DFT results

We ran DD-PBE0 + transition-state theory with r2SCAN prefactors on a-In-W-O (In:W = 5:1) containing an H_i defect (structure 2, 165 atoms per cell) (remark: a learned potential made the glass; the activation energy is too high, to judge by measurements on In-Ga-Zn oxides) and found that its log₁₀(D / cm² s⁻¹) at 100 °C for EF = E_CBM, including trapping at q = -1 is -23.7, its log₁₀(D / cm² s⁻¹) at 200 °C for EF = E_CBM, including trapping at q = -1 is -18.9, its log₁₀(D / cm² s⁻¹) at 300 °C for EF = E_CBM, including trapping at q = -1 is -15.8 and its log₁₀(D / cm² s⁻¹) at 400 °C for EF = E_CBM, including trapping at q = -1 is -13.7.